Calculated properties

* Ga₂O₃(010) (β phase) with a hydroxylated surface of 5.8 terminal and 5.8 bridging OH per square nanometre, etch step *Ga + *OH + HF(g) + HF(g) → *Ga-F + HF(g) + H2O(g) (HF turning OH into H2O, with a second HF as the proton's relay), supercell cross-section 1.37 nm²: rev-vdW-DF2//r2SCAN+rVV10 (remark: not checked against measurements; a higher saddle may lie on the way; the saddle covers only a later part of the step; the saddle covers only part of the step) reverse barrier height measured from the adsorbed product state 0.38 eV
* gaseous Ru(C6H6)2, name: bis(benzene)ruthenium: G0W0@ωB97X-D3(BJ)//ωB97X-D3(BJ) (remark: not checked against measurements) electron binding energy of occupied level 25, numbered downward from the highest with degenerate levels taken together 24.1 eV, electron binding energy of occupied level 26, numbered downward from the highest with degenerate levels taken together 25.5 eV, electron binding energy of occupied level 27, numbered downward from the highest with degenerate levels taken together 26.9 eV
* Pt(111) (clean surface), Al atom (in C2H5Al; bonded to C, and to 3 Pt of the surface) of reacted AlEt3 (split into C2H5Al (on Pt) and 2 × C2H5 (on Pt)), adsorbate coverage of 0.94 per nm²: r2SCAN+rVV10 (remark: other products may be lower) r(Al-C) 1.96 angstrom, closest Al–Pt contact distance to the surface 2.41 angstrom, Al-Pt bond length to surface (max) 2.45 angstrom, height above the topmost non-hydrogen atom of the adsorbate-free surface 1.8 angstrom
* zirconium(IV) carbide (ZrC) [Fm3̄m], substitutional K on the Zr site (KZr), Δμi ≤ 0 and vacancy E_f ≥ 0 as the only bounds on the rich limits, no limits from other compounds: optB86b-vdW on r2SCAN geometries (remark: not checked against measurements) heat of solution of bulk potassium at the Zr-rich limit 8.51 eV, heat of solution of bulk potassium at the C-rich limit 7.32 eV
* TS2 for Si–O bond cleavage in Si(OSiH₃)(OH)₂-OSiH₃ (SiO₂ cluster model) by aqueous OH⁻, 2 further explicit waters, etchant at 1 mol/L, associative path; at this point: Si-O breaks: ωB97M-V/SMD//B3LYP-D4 WBI(Si–O_leaving) 0.23, IAO partial charge of the central Si 1.88 e, leaving-oxygen IAO charge -1.03 e
* α-cristobalite SiO₂(101) surface with 2.4 OSi(CH3)3 and 2.4 OH groups per nm², surface C atom (bonded to 3 H, and to S of the adsorbate; 1.8 Å below the adsorbate-free surface's top heavy atom) beside reacted SOCl2 (turned into CH3Cl2OS (with CH3 from the slab, on Si)), adsorbate coverage of 0.61 per nm²: PBEsol ΔSCF on r2SCAN+rVV10 geometries (remark: its lab check passed, but had no case like this; one of several forms of this termination; other products may be lower) EB(C 1s) (adsorbate-free surface E_vac = 0, calibrated to one experimental line) 290.06 eV
* indium gallium oxide (amorphous, 3 In per 1 Ga), In atom (bonded to 6 O at 2.08 to 2.44 Å), quenched sample no. 8, free of defects: r²SCAN (remark: such values missed their lab check, which had only other elements; a learned potential made the glass) ¹¹⁵In quadrupolar coupling constant C_Q 174 MHz, quadrupole asymmetry parameter η 0.72
* indium gallium oxide (amorphous, 1 In per 2 Ga), O atom (bonded to 1 In and 2 Ga; 3.57 Å from the defect) at an O vacancy (charge +2; the missing O was bonded to 3 Ga; nearest metals Ga at 2.1 Å, Ga at 2.4 Å, Ga at 2.5 Å, In at 3.2 Å and Ga at 3.3 Å): LAK on r2SCAN geometries (remark: such values missed their lab check; a learned potential made the glass) NQCC C_Q for ¹⁷O 5.64 MHz
* solid W(C12H21N2)2(NtBu)O (C12H21N2 has SMILES Cc1c(C(C)(C)C)n[n-]c1C(C)(C)C), hypothetical P1̄ molecular crystal with 4 formula units in the primitive cell, packing taken from the Mo analog: rev-vdW-DF2 ⟨W–O⟩ 1.748 angstrom, ⟨W–N⟩ 2.079 angstrom, shortest intermolecular C···H distance 2.70 angstrom, shortest intermolecular O···H distance 2.43 angstrom, shortest intermolecular carbon–carbon contact distance 3.30 angstrom
* HCl-modified Si(100) (6.8 HCl nm⁻² added to the bare p(2×2) buckled-dimer surface), recoil ejection of Cl from the surface, 4.811 eV Cl recoil perpendicular to and away from the surface, outermost site, 1 Cl–Si surface bond, cell area 1.18 nm², 0 K, one run: r2SCAN molecular dynamics rise in potential energy 10.19 fs into the simulation 0.51 eV, rise in potential energy 22.07 fs into the simulation 1.35 eV, rise in potential energy 35.23 fs into the simulation 2.02 eV, rise in potential energy 57.23 fs into the simulation 2.71 eV, rise in potential energy 116.63 fs into the simulation 3.34 eV, rise in potential energy 233.23 fs into the simulation 3.37 eV
* boron-doped amorphous silica (4 B per 15 Si, Si₃₀B₈O₇₂ supercell), reaction B-O + HCl → B-Cl + H-O of one molecule with one B-O bond, for one 1.36 Å bond taken as typical, with O (linking 1 B and 1 Si at 149°) displaced from the attacked B (3-fold coordinated by O): transition-state theory on r2SCAN+rVV10 (remark: not checked against measurements; the glass is a bond-switching model; the attacked bond doesn't fully break; no tunnelling or back reaction) log₁₀ A (pre-exponential factor A in s⁻¹, with zero-point correction, 25 °C) 12.7, intrinsic rate constant at 400 °C with the molecule in place at the bond (log10 of the value in s⁻¹) 4.0, common logarithm of the rate per bond in s⁻¹ at sorption equilibrium with 1 bar of gas at 400 °C -1.2, log₁₀ A (pre-exponential factor A in s⁻¹, with zero-point correction, 400 °C) 12.3, intrinsic rate constant at 900 °C with the molecule in place at the bond (log10 of the value in s⁻¹) 7.4, common logarithm of the rate per bond in s⁻¹ at sorption equilibrium with 1 bar of gas at 900 °C 1.6
* vanadium trialuminide (VAl₃) [I4/mmm], (100) facet, D022 slab (16.8 Å, relaxed 1×1), fractured between planes spaced 1.87 Å, V/Al-terminated on both surfaces, the V atom 1.97 Å below the outermost atomic position: r²SCAN (remark: r2SCAN probably overstates the clean faces' magnetism) outward displacement from the ideal bulk position -0.01 angstrom, lateral displacement relative to the bulk-terminated position 0.00 angstrom, QTAIM atomic charge -0.07 e, minimum V-Al distance 2.636 angstrom, site-resolved magnetic moment 0.17 μB
* the reaction AlH(CH3)2* → Al(CH3)2* + H* on Al/Ir-terminated IrAl(110) precovered with 7.8 CH3 per nm², 1.02 nm² cell: r2SCAN+rVV10//rev-vdW-DF2 (remark: the same calculation in rev-vdW-DF2 missed its lab check on clean surfaces' barriers; an adsorbed state may be short-lived; the surface itself rearranges; the layer rearranges into a higher form than its reference, and a lower one may exist) forward activation barrier from the adsorbed reactant 0.48 eV, Ea,rev (from separately adsorbed products) 1.44 eV
* corundum (aluminum(III) oxide), Y-Y pair (YAl–YAl), charge -1, spin 1/2, about C1 symmetry, nucleus: O with 4 Al at 1.91 to 2.06 Å, 3.05 Å from the atom with the most spin: HSE06 PAW-sphere p spin population of the atom 0.002 electrons
* hydroxylated monoclinic HfO₂ (1̄11) facet with 2.3 terminal OH and 2.3 μ-OH groups per nm², C atom (in COS; bonded to O and S, and to O of the surface) of reacted COS (turned into CHO2S (with OH from the slab, on Hf)), adsorbate coverage of 0.76 per nm²: PBEsol ΔSCF on r2SCAN+rVV10 geometries (remark: not checked against measurements; other products may be lower; less sure, as electrons probably drifted into a level that the hole pulls down) ΔEB(C 1s) referenced to gas-phase COS (C bonded to O and S) -1.25 eV
* C [Fd-3m], Be on C's site next to Si on C's site, charge 0, atom: Be with 6 C at 1.62 to 1.95 Å and 1 Si at 1.95 Å, part of the defect: r2SCAN ΔSCF (remark: such values missed their lab check, which had only other elements; one k-point can split like atoms by about 0.3 eV; functionals differ on Be's initial-state shifts) initial-state contribution to the Be 1s core-level shift relative to substitutional Be on the C site in charge state -2 6.65 eV, core-hole screening contribution to the Be 1s binding-energy shift with respect to substitutional Be_C with charge -2 0.03 eV